First-principles data

Task: estimate the r2SCAN result for CrNi5 (P-62m).
Answer: elastic stiffness C11 336 GPa, elastic stiffness C12 158 GPa, elastic stiffness C13 116 GPa, elastic stiffness C33 395 GPa and elastic stiffness C44 68.6 GPa

Task: estimate the r2SCAN+U result for Ba2Fe7O18 (P-1).
Answer: elastic stiffness C44 62.8 GPa, elastic stiffness C55 73.7 GPa, elastic stiffness C66 80.6 GPa, elastic stiffness C14 5.9 GPa, elastic stiffness C15 -10.9 GPa and elastic stiffness C16 -9.8 GPa

Task: estimate the r2SCAN+U result for K$_{3}$CeP$_{2}$O$_{8}$ (P2$_{1}$/m).
Answer: elastic stiffness C11 89.4 GPa, elastic stiffness C12 28.4 GPa, elastic stiffness C13 34.7 GPa, elastic stiffness C22 97.9 GPa, elastic stiffness C23 34.8 GPa and elastic stiffness C33 134 GPa

Q: What does r2SCAN give for TaCr2Si6 (C222)?
A: The elastic stiffness C44 is 148 GPa, the elastic stiffness C55 is 159 GPa and the elastic stiffness C66 is 158 GPa.

Task: estimate the r2SCAN result for Co4Ni7Ir (P-1).
Answer: elastic stiffness C11 420 GPa, elastic stiffness C12 161 GPa, elastic stiffness C13 114 GPa, elastic stiffness C22 384 GPa, elastic stiffness C23 133 GPa and elastic stiffness C33 438 GPa

Q: What does r2SCAN+rVV10 give for GaPTeS$_{3}$ (P1)?
A: The elastic stiffness C11 is 51.4 GPa, the elastic stiffness C12 is 5.1 GPa, the elastic stiffness C13 is 28.2 GPa, the elastic stiffness C22 is 39.0 GPa, the elastic stiffness C23 is 25.3 GPa and the elastic stiffness C33 is 46.0 GPa.

Task: estimate the r2SCAN+rVV10 result for C$_{4}$H$_{6}$CaN$_{6}$O$_{8}$P$_{2}$ (P2$_{1}$/c).
Answer: elastic stiffness C11 52.2 GPa, elastic stiffness C12 7.9 GPa, elastic stiffness C13 8.8 GPa, elastic stiffness C22 27.4 GPa, elastic stiffness C23 23.8 GPa and elastic stiffness C33 50.3 GPa

Task: estimate the r2SCAN+rVV10 result for C$_{16}$H$_{20}$CuMo$_{6}$N$_{6}$O$_{22}$ (P$\bar{1}$).
Answer: elastic stiffness C44 23.6 GPa, elastic stiffness C55 12.6 GPa, elastic stiffness C66 17.5 GPa, elastic stiffness C14 -3.5 GPa, elastic stiffness C15 2.7 GPa and elastic stiffness C16 -7.7 GPa

Task: estimate the r2SCAN result for dhcp Sm.
Answer: elastic stiffness C11 64.7 GPa, elastic stiffness C12 26.6 GPa, elastic stiffness C13 17.1 GPa, elastic stiffness C33 73.3 GPa and elastic stiffness C44 18.4 GPa

Q: What does r2SCAN give for BaPdO3 (C2/m)?
A: The elastic stiffness C11 is 127 GPa, the elastic stiffness C12 is 48.9 GPa, the elastic stiffness C13 is 47.7 GPa, the elastic stiffness C22 is 140 GPa, the elastic stiffness C23 is 45.3 GPa and the elastic stiffness C33 is 245 GPa.

Q: What does r2SCAN give for Ir$_{2}$Y$_{2}$Si (C2/c)?
A: The elastic stiffness C46 is 9.9 GPa.

Q: What does r2SCAN give for ZnRuLa$_{3}$ (P$\bar{1}$)?
A: The elastic stiffness C11 is 47.0 GPa, the elastic stiffness C12 is 23.9 GPa, the elastic stiffness C13 is 30.2 GPa, the elastic stiffness C22 is 55.9 GPa, the elastic stiffness C23 is 27.2 GPa and the elastic stiffness C33 is 79.9 GPa.

Q: What does r2SCAN give for Ir$_{4}$MnSc$_{3}$ (P4/mmm)?
A: The elastic stiffness C11 is 271 GPa, the elastic stiffness C12 is 149 GPa, the elastic stiffness C13 is 134 GPa, the elastic stiffness C33 is 294 GPa, the elastic stiffness C44 is 98.3 GPa and the elastic stiffness C66 is 103 GPa.

Task: estimate the r2SCAN+rVV10 result for SeS$_{2}$ (C2).
Answer: elastic stiffness C44 16.5 GPa, elastic stiffness C55 11.8 GPa, elastic stiffness C66 5.7 GPa, elastic stiffness C15 -3.8 GPa, elastic stiffness C25 5.8 GPa and elastic stiffness C35 -2.8 GPa

Task: estimate the r2SCAN result for TmAsSe (Pnma).
Answer: elastic stiffness C11 150 GPa, elastic stiffness C12 42.2 GPa, elastic stiffness C13 42.7 GPa, elastic stiffness C22 167 GPa, elastic stiffness C23 57.3 GPa and elastic stiffness C33 157 GPa

Q: What does r2SCAN give for Zn$_{2}$Pd$_{6}$Si (P$\bar{6}$2m)?
A: The elastic stiffness C11 is 209 GPa, the elastic stiffness C12 is 169 GPa, the elastic stiffness C13 is 146 GPa, the elastic stiffness C33 is 164 GPa and the elastic stiffness C44 is 64.0 GPa.

Task: estimate the r2SCAN result for Sr3In4Sn2 (C2/m).
Answer: elastic stiffness C44 25.8 GPa, elastic stiffness C55 11.7 GPa, elastic stiffness C66 31.9 GPa, elastic stiffness C15 -6.8 GPa, elastic stiffness C25 -3.6 GPa and elastic stiffness C35 -11.3 GPa

Task: estimate the r2SCAN result for AgMgGaF6 (P-31c).
Answer: elastic stiffness C11 118 GPa, elastic stiffness C12 64.9 GPa, elastic stiffness C13 40.2 GPa, elastic stiffness C33 52.0 GPa, elastic stiffness C44 15.0 GPa and elastic stiffness C15 6.2 GPa

Q: What does r2SCAN+rVV10 give for C$_{5}$NCl$_{5}$ (Pc)?
A: The elastic stiffness C44 is 8.1 GPa, the elastic stiffness C55 is 9.8 GPa, the elastic stiffness C66 is 13.5 GPa, the elastic stiffness C15 is 1.4 GPa, the elastic stiffness C25 is -1.8 GPa and the elastic stiffness C35 is 6.2 GPa.

Q: What does r2SCAN+U give for ordered MnIn$_{0.5}$Ga$_{0.5}$O$_{3}$ (R3)?
A: The elastic stiffness C11 is 325 GPa, the elastic stiffness C12 is 158 GPa, the elastic stiffness C13 is 122 GPa, the elastic stiffness C33 is 270 GPa, the elastic stiffness C44 is 72.1 GPa and the elastic stiffness C14 is 11.2 GPa.

Task: estimate the r2SCAN+rVV10 result for C7H6Cl4N2O2 (Cc).
Answer: elastic stiffness C46 -0.4 GPa

Task: estimate the r2SCAN result for EuP6N12H4 (Fmm2).
Answer: elastic stiffness C11 204 GPa, elastic stiffness C12 51.3 GPa, elastic stiffness C13 64.8 GPa, elastic stiffness C22 165 GPa, elastic stiffness C23 45.8 GPa and elastic stiffness C33 243 GPa

Task: estimate the r2SCAN result for wurtzite SiC.
Answer: elastic stiffness C11 534 GPa, elastic stiffness C12 107 GPa, elastic stiffness C13 49.2 GPa, elastic stiffness C33 574 GPa and elastic stiffness C44 165 GPa

Q: What does r2SCAN give for MoMn4Ir (F-43m)?
A: The elastic stiffness C11 is 314 GPa, the elastic stiffness C12 is 105 GPa and the elastic stiffness C44 is 108 GPa.

Task: estimate the r2SCAN+rVV10 result for CuAgSe (Cm).
Answer: elastic stiffness C11 72.7 GPa, elastic stiffness C12 38.9 GPa, elastic stiffness C13 32.3 GPa, elastic stiffness C22 120 GPa, elastic stiffness C23 20.2 GPa and elastic stiffness C33 48.1 GPa

Q: What does r2SCAN give for Ga$_{2}$ZnCuRh$_{4}$ (P4/mmm)?
A: The elastic stiffness C11 is 348 GPa, the elastic stiffness C12 is 118 GPa, the elastic stiffness C13 is 170 GPa, the elastic stiffness C33 is 298 GPa, the elastic stiffness C44 is 115 GPa and the elastic stiffness C66 is 62.9 GPa.

Task: estimate the r2SCAN result for Pt$_{3}$Pd$_{3}$Cr$_{2}$ (Pmmm).
Answer: elastic stiffness C11 266 GPa, elastic stiffness C12 172 GPa, elastic stiffness C13 159 GPa, elastic stiffness C22 265 GPa, elastic stiffness C23 165 GPa and elastic stiffness C33 262 GPa

Q: What does r2SCAN give for Ba$_{5}$Nb$_{2}$O$_{11}$ (C2/c)?
A: The elastic stiffness C46 is 4.0 GPa.

Task: estimate the r2SCAN+U result for MgCr$_{2}$Sb$_{2}$P$_{4}$O$_{16}$ (P$\bar{1}$).
Answer: elastic stiffness C45 5.6 GPa, elastic stiffness C46 -5.4 GPa and elastic stiffness C56 -4.8 GPa

Task: estimate the r2SCAN result for Ga$_{3}$Rh$_{2}$Sc$_{2}$ (C2/m).
Answer: elastic stiffness C46 -0.6 GPa

Q: What does r2SCAN give for Y3NiIn3Ge2 (P-62m)?
A: The elastic stiffness C11 is 127 GPa, the elastic stiffness C12 is 60.1 GPa, the elastic stiffness C13 is 53.0 GPa, the elastic stiffness C33 is 147 GPa and the elastic stiffness C44 is 64.3 GPa.

Task: estimate the r2SCAN result for Sc$_{2}$O$_{2}$S (P$\bar{3}$m1).
Answer: elastic stiffness C11 247 GPa, elastic stiffness C12 104 GPa, elastic stiffness C13 97.4 GPa, elastic stiffness C33 252 GPa, elastic stiffness C44 96.8 GPa and elastic stiffness C14 19.1 GPa